Simulation summary

* a free-standing (-111) film of 6 cation layers cut from monoclinic (P21/c) ZrO2, bare, doped with 1 Be for Zr and 1 O vacancy per 44 Å² cell, dopants in the middle layers: r²SCAN+rVV10 (remark: not checked against measurements) effective coordination number averaged over Be sites 3.0, mean Be bond distance 1.563 Å, average Bader charge on the beryllium atoms 1.73 e, closest Be-to-O-vacancy distance 2.71 Å, average bond vector change in regions remote from the dopants 0.02 Å